formula	system	functional	remark	result
(2×1)-reconstructed Si(100) surface with each dimer atom capped by a single H	band of the symmetric Ir-O stretch of O bonded to C and Ir (mixed with the C-C stretch of CH3 bonded to C; one mode per cell) at the reacting site after the step Si-H* + Ir(acac)3 → Si-Ir(acac)2* + Hacac, in-plane cell area of 1.2 nm²	r2SCAN+rVV10	not checked against measurements; the product may have lower forms	out-of-plane IR intensity per cell 0.0 km/mol
β-Si3N4(0001) with 6.0 NH2 and 6.0 NH per nm²	band of the antisymmetric N-H stretch of hydrogen-bonded NH2 bonded to Si (one mode per cell) at the reacting site after the step N-H* + RuCp2 → N-Ru(C5H5)* + CpH, 1.5 nm² cell	DFT-PBEsol	not checked against measurements; the product may have lower forms; rough, from few k-points	sum of the two in-plane components of the infrared intensity per cell 390 km/mol
amorphous InGaZnO4 slab bearing 6.9 OH per square nanometer of surface	band of the rock of CH3 bonded to Si (the lower in wavenumber of 2 such; one mode per cell) at the reacting site after the step O-H* + O-SiMe2(NMe2)* → (O)2SiMe2* + HNMe2 (earlier: SiMe2(NMe2)2 binds at O-H and loses NMe2 as HNMe2), in-plane cell area of 1.2 nm²	DFT-PBEsol	not checked against measurements; one small patch, and a learned potential made the glass; the product may have lower forms	out-of-plane IR intensity per cell 0.7 km/mol
uncovered (110) face of tungsten	band of the Mo-C stretch of C bonded to Mo and O (mixed with the skeletal bend at C bonded to Mo and O; 2 modes per cell) at the reacting site after the step Mo(CO)6 → Mo(CO)5* + CO*, in-plane cell area of 1.1 nm²	DFT-PBEsol	not checked against measurements; the product may have lower forms	out-of-plane IR intensity per cell 2.5 km/mol
amorphous SiO2 slab bearing 4.1 OH per square nanometer of surface	band of the Si-O stretch of OH bonded to Hf and Si (one mode per cell) at the reacting site before the step O-H* + O-Hf(OMe)3* → (O)2Hf(OMe)2* + MeOH (earlier: Hf(OMe)4 monomer binds at O-H and loses OMe as MeOH), in-plane cell area of 1.5 nm²	r2SCAN+rVV10	not checked against measurements; one small patch, and a learned potential made the glass	out-of-plane IR intensity per cell 52 km/mol
hydroxylated (111) facet of bixbyite-structured Y2O3 with 3.1 bridged OH groups/nm²	band of the antisymmetric Mo-O stretch of O bonded to Mo and Y (2 modes per cell) at the reacting site after the step O-H* + MoO2Cl2 → O-MoO2Cl* + HCl, in-plane cell area of 1.9 nm²	rev-vdW-DF2	not checked against measurements; the product may have lower forms	out-of-plane IR intensity per cell 6.6 km/mol
hydroxylated (-111) face of monoclinic-phase ZrO2 with bridge-bonded OH at an areal density of 4.5 nm⁻²	band of the Zr-O stretch of O bonded to Hf and Zr (mixed with the symmetric Hf-O stretch of O bonded to Hf and Zr; the higher in wavenumber of 2 such; one mode per cell) at the reacting site after the step O-H* + O-HfCl3* → (O)2HfCl2* + HCl (earlier: HfCl4 binds at O-H and loses Cl as HCl), in-plane cell area of 1.3 nm²	rev-vdW-DF2	not checked against measurements; the product may have lower forms	out-of-plane IR intensity per cell 150 km/mol
uncovered (0001) face of ruthenium	band of the C-H stretch of CH3 bonded to N (the 3rd highest in wavenumber of 4 such; 3 modes per cell) at the reacting site after the step Ti(NMe2)4 → Ti(NMe2)3* + NMe2*, in-plane cell area of 1.0 nm²	rev-vdW-DF2	not checked against measurements; the product may have lower forms	out-of-plane IR intensity per cell 0.1 km/mol
uncovered (111) face of aluminum	band of the antisymmetric Al-N stretch of N bonded to two Al and two C (mixed with the skeletal bend at N bonded to two Al and two C; one mode per cell) at the reacting site before the step SiMe3* → SiMe2* + Me* (earlier: SiMe3(NMe2) dissociates at its bond to NMe2), in-plane cell area of 1.1 nm²	DFT-PBEsol	not checked against measurements	out-of-plane IR intensity per cell 0.5 km/mol
uncovered (110) face of molybdenum	band of the wag of H bonded to Mo and Si (one mode per cell) at the reacting site before the step SiH3* → SiH2* + H* (earlier: SiH4 dissociates at its bond to H), in-plane cell area of 1.1 nm²	DFT-PBEsol	not checked against measurements	out-of-plane IR intensity per cell 0.0 km/mol
hydroxyl-terminated monoclinic HfO2(-111) with 2.3 terminal and 2.3 bridged OH per nm²	band of the antisymmetric Hf-O stretch of OH bonded to two Hf (one mode per cell) at the reacting site after the step O-H* + HfI4 → O-HfI3* + HI, in-plane cell area of 1.3 nm²	DFT-PBEsol	not checked against measurements; the product may have lower forms; less sure, as it couples to atoms that were held; rough, from few k-points	sum of the two in-plane components of the infrared intensity per cell 110 km/mol